With DFT-r2SCAN, we obtain for FeNiP2 (Pmc21) an enthalpy of formation of -0.4 eV/atom. With r2SCAN+rVV10, we obtain for Rb5SbO4F2 (#38) an enthalpy of formation of -2.1 eV/atom. With r2SCAN+rVV10, we obtain for BiP6F3 (P-1) an enthalpy of formation of -1.0 eV/atom. Calculations on CuScS2 (P3m1) with DFT-HSE06 yield an enthalpy of formation of -1.5 eV/atom.